First-principles data

rev-vdW-DF2 gives an ordered monolayer of the amine C10H6F17N (R-NH2 → RNH2*, R = 1H,1H,2H,2H-perfluorodecyl) on (111) face of bare iridium (remark: this kind of calculation missed its lab check) a packing density with the lowest energy per molecule among 2.24, 2.62 and 3.14 of 2.62 molecules/nm².
rev-vdW-DF2 gives an ordered monolayer of the carboxylic acid C7H6O2 (R-COOH → RCOO* + H*, R = phenyl, H* on a surface anion) on pristine (001) facet of monoclinic-phase ZrO$_{2}$ (remark: this kind of calculation missed its lab check; at one density or more, includes a rearrangement of the surface) a surface coverage giving the lowest energy per molecule, out of 2.48 and 3.73 of 2.48 molecules/nm².
r2SCAN+rVV10 on rev-vdW-DF2 geometries gives an ordered monolayer of the phosphonic acid C18H39O3P (R-PO(OH)2 → RPO3* + H2, R = octadecyl) on adsorbate-free NiAl(110) (remark: this kind of calculation missed its lab check; at one density or more, the molecules pull a cation off the surface, and may etch it) a surface coverage giving the lowest energy per molecule, out of 3.46 and 4.33 of 3.46 molecules/nm².
BEEF-vdW on rev-vdW-DF2 geometries gives an ordered monolayer of the thiol C6H5F9S (R-SH → RS* + H*, R = 1H,1H,2H,2H-perfluorohexyl, H* on a surface anion) on clean rutile SnO$_{2}$(110) slab (remark: this kind of calculation missed its lab check; sensitive to the slab's thickness) a packing density with the lowest energy per molecule among 1.86, 2.33 and 3.11 of 2.33 molecules/nm².